Computed values

HSE06 predicts that a Ga dangling bond (backed by two As and one O) with added OH near the interface of Al2O3 on cation-terminated In0.5Ga0.5As(001) (0.3 Å into the In0.5Ga0.5As from interface 2, the lower cation-terminated (001) face of In0.5Ga0.5As against Al2O3) (remark: one site in one model; the passivant also bonds to other atoms) has a net spin moment (charge state 0) of 0.00 μB.
HSE06 gives F on N's site with added H near the interface of SiO2 on the polar faces of GaN (3.2 Å deep in GaN, interface 1, Ga-face (0001) GaN/SiO2) (remark: one site in one model; its depth differs with its charge) a net spin moment (charge state +3) of 0.00 μB.
HSE06 gives an O vacancy with added H near the interface of SiO2 on Si0.75Ge0.25(001) strained to Si (0.3 Å into the Si0.75Ge0.25 from interface 1) (remark: one site in one model) a net spin moment (charge state -1) of 0.00 μB, a length of the H atom's shortest bond, to Si (charge state -1) of 1.483 Å and an intrinsic atomic orbital (IAO) charge of the H atom (charge state -1) of -0.12 e.
HSE06 gives an O vacancy with added N near the interface of amorphous HfO2 on amorphous SiO2 (2.7 Å into the amorphous HfO2 from interface 1) (remark: one site in one model; the defect moves or rebonds away from this site) a net spin moment (charge state +2) of 1 μB, a length of the N atom's shortest bond, to O (charge state +2) of 1.337 Å, an intrinsic atomic orbital (IAO) charge of the N atom (charge state +2) of -0.32 e and a largest Hirshfeld spin of one atom, on N (charge state +2) of 0.55 μB.